| Compound | Symmetry | System | Theory | Remark | WF [eV] |
|---|---|---|---|---|---|
| Ge1 Ni1 Pd1 Si1 | Pmc21 | (010) surface plane, 17.8 Å thick film | r²SCAN | - | 4.28 |
| Br6 Cs2 Tc1 | - | slab cut parallel to the (110) plane, thickness ≈ 11 Å, indices referred to the ordered cell, I substituted for the outermost Br | r²SCAN | - | 5.41 |
| Ag5 Au4 In1 | C2/m | (100) surface plane, 7.2 Å thick film | r²SCAN | - | 4.34 |
| Au1 Ca5 Zn4 | P4/mmm | (110) surface plane, 10.2 Å thick film | SG4 | - | 2.90 |
| Hg1 Ti1 | - | slab cut parallel to the (101) plane, approximately 14 Å thick, with Pd on the outermost Hg sites | HSE12 | doubtful | 3.75 |
| MgLaNi2As2 | P-3m1 | (10-10) surface, 10.7 Å film | HSE06 | - | 4.55 |
| Al1 Ge1 Sc1 | Cmcm | (100) surface plane, 9.8 Å thick film | mBEEF | - | 4.01 |
| Ga2 Hf1 Zr1 | I-4m2 | (100) surface plane, 9.6 Å thick film | optB88-vdW | - | 4.06 |
| O1 Sc3 | P6322 | (11-20) surface plane, 11.1 Å thick film | r²SCAN | - | 2.98 |
| Ca1 Ge2 In2 | P-3m1 | (11-20) surface plane, 8.9 Å thick film | r²SCAN | doubtful | 3.88 |
| Ag1 Sc6 Zr2 | P-62m | (10-10) surface plane, 7.3 Å thick film | r²SCAN | - | 3.71 |
| Se5 Y6 Zn1 | C2/m | (010) surface plane, 18.2 Å thick film | vdW-DF2 | - | 3.30 |
| wolframite-type FeVO4 | - | (001) surface plane, 9.5 Å thick film | LDA | not the ground state | 6.48 |
| Na2 Pt1 S2 | Immm | (010) surface plane, 9.9 Å thick film | PBEsol | - | 4.64 |
| FeSi | - | (110) film, about 14 Å thick | PBEsol | - | 5.03 |
| Al2 B6 Mg1 | - | slab cut parallel to the (10-10) plane, ~14 Å slab cut parallel to {11-20} of the hexagonal parent structure, with In occupying the outermost Al sites | r²SCAN | - | 4.06 |
| P2 Sc1 Ti2 Zr1 | I4mm | (100) surface plane, 5.5 Å thick film | r²SCAN | - | 3.54 |
| layered LiMoO2 | R-3m | (10-10) surface, 8.0 Å film | r²SCAN | - | 3.42 |
| C2 Ge5 Si3 | Imm2 | (100) surface plane, 5.4 Å thick film | LDA | doubtful: the cells may differ in a second way, such as a distortion that only some of them made, so their differences needn't come from the stated change | 4.75 |
| Pd3CuZn | Cmcm | (001) surface, 8.1 Å film | HSE06 | - | 4.79 |
| YPd2Sn2 | P4/nmm | (100) surface, 4.4 Å film | SG4 | - | 3.88 |
| YbNi2P2 | I4/mmm | (100) surface, 9.6 Å film | PBEsol | - | 4.09 |
| C1 N1 Ta2 | Cmc21 | (110) surface plane, 4.1 Å thick film | rev-vdW-DF2 | - | 3.31 |
| Al3 Mo5 | I4/mcm | (001) surface plane, 6.6 Å thick film | r²SCAN | - | 4.69 |